Task: estimate the MS2 result for Sn2Au3Co3 (P-6m2, No. 187).
Answer: N(E) within ~0.2 eV of EF 0.554 states/eV per atom, near-EF spin polarization -39.14 % and maximum site-projected spin moment 1.676 μ_B

Task: estimate the WC result for W3CrC2N2 (Fmm2, No. 42) (-1.2% biaxial strain in the (001) plane).
Answer: N(E) within ~0.2 eV of EF 0.368 states/eV per atom

As measured, Pt (Fm-3m) has a shear modulus of 62.2 GPa, a Young's modulus of 168 GPa (fcc), a C11 of 347 GPa (cubic, single crystal, 298 K) and a C12 of 250.7 GPa (fcc, 298 K).
Q: What does PBE give for platinum?
A: The N(E) within ~0.2 eV of EF is 1.870 states/eV per atom, the ⟨vF⟩ is 4.132 10⁵ m/s, the shear modulus (VRH average) is 57.31 GPa, the modulus of elasticity (Hill average) is 159.8 GPa, the second-order elastic constant C11 is 311.6 GPa and the second-order elastic constant C12 is 219.9 GPa.

Task: estimate the PBE result for Zn2Ni5Fe3 (P4/mmm, No. 123) (+4.5% shear strain between [100] and [001]).
Answer: N(E) within ~0.2 eV of EF 0.595 states/eV per atom, near-EF spin polarization -37.34 %, maximum site-projected spin moment 2.680 μ_B, E(ε) − E(0) 8.389 meV/atom and shear stress 5.129 GPa

Q: What does LDA give for WAsBr (P-6m2)?
A: The N(E) within ~0.2 eV of EF is 0.751 states/eV per atom.

Task: estimate the PBE result for SnBaCSe (R3m, No. 160) (at 2 GPa) (remark: doubtful).
Answer: N(E) within ~0.2 eV of EF 0.338 states/eV per atom

Q: What does PBE give for FeMn2CSn (P4/mmm, No. 123) (at 8 GPa)?
A: The N(E) within ~0.2 eV of EF is 0.878 states/eV per atom, the near-EF spin polarization is -28.31 % and the maximum site-projected spin moment is 1.207 μ_B.

Task: estimate the revPBE result for CsCl-type AuMg.
Answer: N(E) within ~0.2 eV of EF 0.286 states/eV per atom and ⟨vF⟩ 12.95 10⁵ m/s